Computed values

- chromium iron boride (CrFeB$_{2}$) in No. 63: PET-OMat-S (machine-learned potential) enthalpy of formation -0.37 eV/atom
- BaPdBi$_{2}$ intermetallic in No. 63: r2SCAN enthalpy of formation -0.76 eV/atom
- barium silver copper antimonide (BaAgCuSb$_{2}$) in No. 129: LDA enthalpy of formation -0.53 eV/atom
- iridium silicide (Ir$_{2}$Si$_{3}$) in No. 116: MACE-MPA-0 (machine-learned potential) enthalpy of formation -0.45 eV/atom